DFT-PBEsol predicts that In2SeS (Pmn21) (remark: doubtful: it relaxed to a cell whose proportions differ from the given one's by over 8%) has a transverse speed of sound in a polycrystal of 1.854 km/s and an elastic Debye temperature of 211.3 K.

HSE06+D3(BJ) predicts that neutral interstitial In in ordered In0.25Ga0.75Te0.75S0.25 (P3m1) (supercell size: 32 atoms) has a theoretical widest gap near the Fermi level of 0.802 eV and a theoretical gap between filled and empty levels of 0.000 eV.

DFT (r2SCAN) predicts that Ti3Ir2RhIn3 (P-62m) (remark: doubtful: the average over energy may be far from the value at the Fermi level itself, and can even change the other way) has a density of states within about 0.4 eV of the Fermi level of 0.503 states/eV per atom.

DFT-PBEsol predicts that a Te-for-Ga substitution in hexagonal YGaO3 (P63cm) (1 out of 6) has a theoretical widest gap near the Fermi level of 0.941 eV and a theoretical gap between filled and empty levels of 0.000 eV.

r2SCAN+D3(BJ) gives Al2Te2S3 (C2/m) a shear modulus (Hill average) of 12.36 GPa, a Young's modulus (Hill average) of 31.16 GPa and a Poisson's ratio (Hill average) of 0.260.

HSE12 gives the (110) Sc4Rh5In surface (P4/mmm) (4.5 Å thin film) a theoretical band gap of 0.0 eV.

HISS gives a neutral missing I atom (2-fold site) in a sheet of YI3 (supercell size: 32 atoms) (remark: doubtful) an ionization energy of 4.6 eV.

r2SCAN+D3(BJ)-ATM predicts that the (101) TiRu5Si4 surface (P4/mmm) (5.8 Å thin film) has a density of states within about 0.2 eV of the Fermi level of 0.595 states/eV per atom.

DFT (r2SCAN) gives InGa5Bi6 (C2/m) a density of 8.958 g/cm³, a mean distance to the nearest neighbour of 3.115 Å, a lattice constant a of 9.824 Å, a lattice constant b of 9.059 Å, a lattice constant c of 7.504 Å and a β of the conventional cell of 107.6 °.

TM predicts that the (110) ZnTiO3 surface (P-1) (11.7 Å thin film) has a theoretical smallest direct gap of 3.099 eV. In the lab, bulk ZnTiO3 (R-3) shows a band gap of 3.1 eV.

DFT (r2SCAN) gives the (11-20) KZrTe2 surface (R3m) (4.1 Å thin film) (remark: doubtful: the cell's symmetry or starting geometry may have kept it from a lower structure) a work function of 3.2 eV.

BEEF-vdW gives the (110) VSnO4 surface (I41md) (13.9 Å thin film) a density of states within about 0.2 eV of the Fermi level of 0.282 states/eV per atom, a spin polarisation near the Fermi level of 81.31 % and a largest spin moment on one atom of 1.207 μB.

HLE17 predicts that Rb3RhF6 (P-3m1) (remark: doubtful) has a mean electron effective mass of 7.47 m_e.

hybrid DFT (HSE06) predicts that Sc3ZnAl2 (P4/mmm) (remark: doubtful: it includes the strain energy of another functional's geometry) has a formation energy of -0.5 eV/atom.

DFT (LDA) predicts that MgCdTeS (Cm) (remark: doubtful: it includes the strain energy of another functional's geometry) has an energy of mixing from MgCdTe2 and MgCdS2 in the Cm structure of 48.09 meV/atom.

DFT-PBEsol predicts that LaAlTa2O8 (Cm) has a lattice constant a of 15.03 Å, a lattice constant b of 3.855 Å and a lattice constant c of 5.618 Å.

hybrid DFT (HSE06) predicts that a neutral missing Ga atom in ordered In0.6Ga0.4As0.6Sb0.4 (I-4m2) (supercell size: 30 atoms) has a theoretical gap between filled and empty levels of 0.000 eV.

DFT (r2SCAN) gives the (100) MoFeRhNi surface (I-4m2) (7.3 Å thin film) (remark: doubtful) a work function of 4.6 eV.

DFT (r2SCAN) predicts that a P-for-Te substitution (site 2 of 2) in Ge6SSe3Te2 (P3m1) (1 out of 6) has a substitution energy of 0.5 eV.

hybrid DFT (HSE06) gives a neutral Li-on-Nb antisite in Li3NbO4 (Pmn21) (32-atom cell) a mean outward shift of the defect site's first shell of neighbours of 0.085 Å and a largest shift of a host atom of 0.229 Å.

mBEEF gives Ir substituting for Rh (next to 12 Rh) in Rh3Pd (P4/mmm) (1 in 24) a density of states within about 0.4 eV of the Fermi level of 1.346 states/eV per atom.

DFT-PBEsol predicts that a neutral W vacancy (site 4 of 4) in V5W11 (P4/mmm) (32-atom cell) has a density of states within about 0.4 eV of the Fermi level of 0.672 states/eV per atom.

PET-OMat-S (machine-learned potential) predicts that a W-for-Hf substitution in Hf2S (P-3m1) (1 out of 18) has a substitution energy of 2.3 eV.

DFT-PBEsol gives the (10-10) surface of Ti2Si (P-62m) (11.8 Å film) a work function of 4.0 eV.